substitutional Mo_Al at the coincidence boundary between NiAl (110) and N-terminated wz-AlN (000-1), lowest-energy site, one solute atom per 0.93 nm², 8:11 surface unit cell match, twist angle 12.4°, AlN strain 3.7% and -2.7% by r²SCAN (remark: an idealized interface, with no sites tried inside the AlN) => shortest Mo-Ni distance from the solute 2.36 Å, shortest Mo-Al distance from the solute 2.80 Å, Voronoi volume of the Mo solute 12.1 Å³
ZnO(0001) (wurtzite, hydroxylated, 5.6 bridging OH/nm²), surface O atom (bonded to 2 H and Zn; donating 2 H bonds to O; 0.6 Å above the adsorbate-free surface's top heavy atom) beside intact adsorbed HfCl4, coverage 0.92 × 10¹⁴ cm⁻² by r²SCAN on r²SCAN+rVV10 geometries (remark: the slab has an unscreened polarization field; a bond of the surface opens) => Bader charge of O (ground state) -1.36 e, Bader charge of O (with the core hole, counting its charge) -0.88 e